Computed values

- Zn2TiO4 in P4122, (001) surface: r2SCAN meta-GGA surface energy per unit area 1.07 J m⁻²
- cubic Ba2BiCdO6 in Fm-3m: r2SCAN+rVV10 spin polarization P of the electric current (P < 0 for minority spin) 0.00 %, square root of the Fermi-surface average of v_F² 4.10 10⁵ m/s, min. plasma freq. over all directions 2.85 eV, ρλ 25.5 10⁻¹⁶ Ω m², best-axis resistivity scaling figure of merit ρ0 × λ 25.5 10⁻¹⁶ Ω m², resistivity × electron MFP, worst axis 25.5 10⁻¹⁶ Ω m²
- Bi3Ni2TaO9 in P3c1: r2SCAN+U B0 110 GPa
- full-Heusler Ru2TiSi: r2SCAN meta-GGA lattice thermal conductivity along the a axis at 300 K from the Boltzmann transport equation with r2SCAN 33.27 W/m-K, κ_lat,b (300 K, BTE, r2SCAN) 33.27 W/m-K, c-axis κ_lat at 300 K from first-principles Boltzmann transport (r²SCAN) 33.27 W/m-K, phonon mean free path at 50% cumulative lattice thermal conductivity at 300 K (BTE, r2SCAN) 30.3 nm, average lattice thermal conductivity κL at 300 K without isotope scattering (Boltzmann transport equation, r2SCAN) 41.75 W/m-K, τ_4ph⁻¹/τ_tot⁻¹ for heat-carrying modes (r2SCAN-BTE, T = 300 K) 5.0 %
- CoAl3 in P63/mmc: r2SCAN meta-GGA min. plasma freq. over all directions 3.51 eV, max. eigenvalue of the ωp tensor 3.79 eV, Drude plasma frequency for E ∥ a 3.79 eV, ħω_p,b 3.79 eV, plasma energy along the c direction 3.51 eV, square root of the Fermi-surface average of v_F² 6.51 10⁵ m/s
- K2LiTaSe2S2 in Fmm2: r2SCAN+rVV10 E_f -1.34 eV/atom
- tetragonal KYTe4 in P4/nbm: r2SCAN+rVV10 E_f -1.10 eV/atom
- Pt2S3 in R-3m: r2SCAN+rVV10 B0 59 GPa